{"compound": "tetragonal LaGa3O6", "space_group": "P4_2/nmc", "system": "no spin", "method": "r2SCAN+U", "calculated band-gap energy [eV]": 3.02}
{"compound": "hexagonal LiNiN", "space_group": "P-6m2", "method": "DFT (PBEsol)", "calculated band-gap energy [eV]": 0.00}
{"compound": "monoclinic Zn2PdIrS5", "space_group": "Pm", "method": "r2SCAN+rVV10", "calculated band-gap energy [eV]": 0.00}
{"compound": "monoclinic SbAsSe4", "space_group": "P2_1", "method": "r2SCAN+rVV10", "calculated band-gap energy [eV]": 1.02}